DFT results

Task: estimate the GGA-PBE result for β-N4Si3 [P63/m, hexagonal].
Answer: total (electronic + ionic) dielectric constant 8.1
Experimentally, it has a static permittivity of 7.9 (ceramic, hot-pressed, at 10 GHz).

Q: What does GGA-PBE give for tetragonal Fe4Ge2Tm [P42/mnm, tetragonal]?
A: The lattice parameter a is 7.165 Å and the c lattice constant is 3.810 Å.

Task: estimate the PET-OMAD-S (machine-learned potential) result for orthorhombic GeMoSi3Ta [Amm2, orthorhombic] (+1.5% (001) biaxial strain).
Answer: volume per atom 14.5 Å³/atom

Q: What does DFT-LDA give for trigonal GaN2Sc [P3m1, trigonal] (+1.5% (11-20) biaxial strain)?
A: The electron band mass is 0.22 m0.

Q: What does GFN1-xTB (tight binding) give for monoclinic SSeW [Cm, monoclinic] (uniaxial strain ε = +1.5% along [010])?
A: The harmonic average of the effective mass of holes over crystal directions is 0.611 m0, the energy difference ΔE with respect to the unstrained lattice is 2.243 meV per atom and the uniaxial tensile stress (negative in compression) is 2.634 GPa.

Task: estimate the AM05 result for tetragonal Ba2O6PbZr [P4/mmm, tetragonal] (+1.2% (001) biaxial strain).
Answer: theoretical direct band gap 0.658 eV

Q: What does GGA-PBEsol give for orthorhombic CaCd2 [Imma, orthorhombic] (keeping the CaZn2 lattice)?
A: The N(E) within ~0.2 eV of EF is 0.461 states/eV per atom.

Q: What does DFT-LDA give for antifluorite Na2Se (uniaxial strain ε = +1% along [001])?
A: The theoretical direct band gap is 2.096 eV.